With r²SCAN, we obtain for scandium digermanide (No. 63) a mean linear CTE at room temperature of 14.1 ppm/°C, a mean CLTE, 300 K to 1000 K of 14.9 ppm/°C, an αL (full QHA, 300 K) of 15.2 ppm/°C, a thermal expansivity due to electrons of 0.1 ppm/°C, a mean Gruneisen coefficient γ(300 K) of 1.61 and an isochoric temperature derivative of pressure at room temperature of 3.5 MPa/K.